Computed values

compound, space group, theory, enthalpy of formation [eV atom⁻¹]
Hf2Ti2Hg2AlGa, Pmm2, r2SCAN meta-GGA, -0.27